Simulation summary

| formula | system | method | remark | result |
|---|---|---|---|---|
| a-In-Ga-O (cation ratio In:Ga = 1:1) | In atom (bonded to 4 O and 1 H; to 5 O without the defect; 2.01 Å from the defect) at an O vacancy holding two H (charge +2; as one H on metal and a hydroxyl; the missing O was bonded to 3 In and 1 Ga; nearest metals In at 2.0 Å, In at 2.2 Å, Ga at 2.4 Å, In at 2.8 Å and In at 3.8 Å) | r2SCAN meta-GGA | such values missed their lab check, which had only other elements; a learned potential made the glass | ¹¹⁵In NQCC (C_Q) 176 MHz; quadrupolar asymmetry parameter η_Q 0.71 |
| amorphous In-Ga-Zn-O (In:Ga:Zn = 10:1:1) | In atom (neighbours O at 2.08, 2.09 and 2.16 Å; H at 1.73 Å; nearest metal In at 3.35 Å; 1.73 Å from the defect) at an O vacancy holding one H (charge +1; as H on metal; the missing O was bonded to 4 In; nearest metals In at 2.0 Å, In at 2.5 Å, In at 2.6 Å, In at 3.4 Å and In at 4.2 Å) | LAK on r2SCAN geometries | such values missed their lab check, which had only other elements; a learned potential made the glass | ¹¹⁵In NQCC (C_Q) -394 MHz; quadrupolar asymmetry parameter η_Q 0.66 |
| a-In-Ga-O (cation ratio In:Ga = 3:1) | In atom (bonded to 6 O; 2.83 Å from the defect) at an O vacancy holding two H (charge +2; as one H on metal and a hydroxyl; the missing O was bonded to 4 In; nearest metals In at 2.2 Å, In at 2.2 Å, In at 2.2 Å, In at 2.7 Å and In at 3.8 Å) | HSE06 on r2SCAN geometries | such values missed their lab check, which had only other elements; a learned potential made the glass | ¹¹⁵In NQCC (C_Q) 268 MHz |
| amorphous In-Zn oxide (In:Zn = 5:1) | In atom (bonded to 6 O; 3.90 Å from the defect) at an O vacancy (charge +2; the missing O was bonded to 1 In and 2 Zn; nearest metals In at 2.2 Å, Zn at 2.3 Å, Zn at 2.5 Å, In at 3.2 Å and In at 3.7 Å) | r2SCAN meta-GGA | such values missed their lab check, which had only other elements; a learned potential made the glass | ¹¹⁵In NQCC (C_Q) 334 MHz; quadrupolar asymmetry parameter η_Q 0.77 |
| amorphous In-Ga-Zn-O (In:Ga:Zn = 3:2:1) | In atom (bonded to 6 O at 2.10 to 2.32 Å), undefected host, quenched structure no. 8 | HSE06 on r2SCAN geometries | such values missed their lab check, which had only other elements; a learned potential made the glass | ¹¹⁵In NQCC (C_Q) -167 MHz |
| amorphous In-Ga-Zn-O (In:Ga:Zn = 4:1:1) | In atom (bonded to 5 O; 3.70 Å from the defect) at an O vacancy holding two H (charge 0; as two H on metals; the missing O was bonded to 3 In; nearest metals In at 2.1 Å, In at 2.2 Å, In at 2.2 Å, In at 3.0 Å and In at 3.4 Å) | r2SCAN meta-GGA | such values missed their lab check, which had only other elements; a learned potential made the glass | ¹¹⁵In NQCC (C_Q) 257 MHz; quadrupolar asymmetry parameter η_Q 0.35 |
| a-In-Ga-O (cation ratio In:Ga = 2:1) | In atom (bonded to 6 O; to 5 O without the defect; 2.70 Å from the defect) at interstitial H (charge +1; as a hydroxyl; nearest metals Ga at 2.4 Å, In at 2.6 Å, Ga at 2.7 Å, In at 2.7 Å and Ga at 2.8 Å) | HSE06 on r2SCAN geometries | such values missed their lab check, which had only other elements; a learned potential made the glass | ¹¹⁵In NQCC (C_Q) 318 MHz |
| amorphous In-Ga-Zn-O (In:Ga:Zn = 5:1:6) | In atom (bonded to 5 O; 3.73 Å from the defect) at an O vacancy holding one H (charge +1; as H on metal; the missing O was bonded to 2 In and 2 Zn; nearest metals Zn at 2.0 Å, In at 2.1 Å, In at 2.1 Å, Ga at 3.7 Å and Ga at 3.7 Å) | r2SCAN meta-GGA | such values missed their lab check, which had only other elements; a learned potential made the glass; includes a lasting rearrangement of the glass | ¹¹⁵In NQCC (C_Q) -67 MHz; quadrupolar asymmetry parameter η_Q 0.71 |